[evGW0 from r2SCAN] MgHfO3 (R3c): evGW0 direct band gap = 7.97 eV